{"compound": "Si", "system": "pair made of an interstitial F atom and substitutional C, M_tot = 1 μ_B at q = 0, M_tot = 0 μ_B at q = -1, metastable state at q = -1", "method": "DD-r2SCAN", "remark": "one charge is never the lowest (negative U); one charge would lose its carrier to a band; such values missed their lab check", "vertical photoionization energy for electron emission from charge state -1 [eV]": 0.18, "Eem^vert (h⁺ capture, initial q = -1) [eV]": 0.96}